DFT results

We ran HSE06 on Y on Al's site next to a vacancy of Al in wurtzite AlN (P63mc) (charge 0, spin 3/2, about Cs symmetry, nucleus: N with 2 Al at 1.82 Å and 1 Y at 2.16 Å, 3.29 Å from the atom with the most spin) and found that its nitrogen-14 hyperfine interaction tensor eigenvalue closest to zero is -3.60 MHz, its ¹⁴N principal hyperfine coupling constant (middle by magnitude) is -3.70 MHz, its principal ¹⁴N hyperfine coupling constant of largest magnitude is 31.1 MHz and its part of the ¹⁴N hyperfine constant a_iso due to core-electron spin polarization is -11.5 MHz. When the silicon–silicon complex (Si_B–Si_B) in BN (F-43m) (charge +1, spin 1/2, about C2v symmetry, nucleus: N with 4 B at 1.57 to 1.58 Å, 2.93 Å from the atom with the most spin) is calculated with HSE06, the nitrogen-14 hyperfine interaction tensor eigenvalue closest to zero is 7.76 MHz, the ¹⁴N principal hyperfine coupling constant (middle by magnitude) is 7.81 MHz, the principal ¹⁴N hyperfine coupling constant of largest magnitude is 10.1 MHz and the part of the ¹⁴N hyperfine constant a_iso due to core-electron spin polarization is -0.32 MHz.